Calculated properties

With DFT-PBEsol, we obtain for HfPbGe2O8 (P2/m) a ΔHf of -1.89 eV atom⁻¹.
With DD-RSH-CAM, we obtain for BaO (F-43m) a calculated VBM–CBM gap of 4.98 eV. In experiments on BaO (Fm-3m), the band gap is 4.2 eV (single crystal).